DFT results

vdW-DF2 gives N$_{2}$/TiN(100), clean surface (adsorbed without dissociation, 0.86/nm²) a shortest N_ads–Ti_surf bond distance of 2.23 Å.